First-principles data

Q: What does PBE0-D3(BJ) give for gaseous SnMe3(OMe)?
A: The minimum Sn-C distance from the central atom to a ligand is 2.131 Å, the longest Sn-C bond length, centre to ligand is 2.142 Å, the d(Sn-O), centre to ligand is 1.986 Å, the IAO net atomic charge on the central tin atom is 1.38 e and the Bader partial charge on the Sn centre is 1.81 e.